Calculated properties

| Compound | Case | Method | Remark | V_5 − V_4 (mean electrostatic potential at each layer's atoms, layers numbered from the bottom) [mV] | Areal density of electrons transferred upward from layer 4 to layer 5 [×10¹² cm⁻²] |
|---|---|---|---|---|---|
| a 5-layer stack of MoS2 in AbA CaC AbA CaC AbA stacking | sites lettered from the bottom, anions in capitals | r2SCAN+rVV10 | not checked against measurements | -61.6 | 1.81 |
| a 5-layer stack of WS2 in AbA BcB AbA CaC AcA stacking | sites lettered from the bottom, anions in capitals | r2SCAN+rVV10 | not checked against measurements | -7.2 | 0.10 |